DFT-HSE06 run on single silicon vacancy near the boundary between SiO2 and (110) Si0.75Ge0.25 epitaxially strained to Si, 8.7-Å depth into Si0.75Ge0.25 relative to interface 1, bonded to 4 Si atoms (remark: one site in one model; a nearby site is lower; a lower state of another sort isn't counted; this method missed its lab check; includes rebonding) finished: vertical level above valence band of Si0.75Ge0.25 (charge -1 to -2) = 1.02 eV, relaxation energy after the vertical transition (charge -1 to -2) = 0.44 eV, vertical level above valence band of Si0.75Ge0.25 (charge -2 to -1) = 0.47 eV, relaxation energy after the vertical transition (charge -2 to -1) = 0.11 eV, mass-weighted displacement ΔQ between the charge states (-1/-2) = 8.5 amu^½ Å